Simulation summary

At the r2SCAN level, the (100) surface of Ca5Mg4N6 in P21/c shows a valence band maximum below the vacuum level of 2.83 eV.
At the r²SCAN+rVV10 level, a (11$\bar{2}$0) slab of MgCdTe$_{2}$ (magnesium cadmium telluride) in R3m, rhombohedral shows a valence band maximum below the vacuum level of 5.80 eV.